HfZrO4 [Pc], W on Hf's site next to interstitial O, polar orthorhombic phase, Hf and Zr in alternate (001) planes, charge 0, on the O site with 2 Hf at 2.04 to 2.13 Å and 1 Zr at 2.17 Å, atom: O with 1 W at 1.84 Å, 1 O at 2.29 Å and 2 Zr at 2.39 to 2.40 Å, part of the defect by HSE06 ΔSCF on r2SCAN geometries (remark: such values missed their lab check) → core-level O 1s binding-energy shift (relative to the mean over O's sites in the perfect crystal) -0.07 eV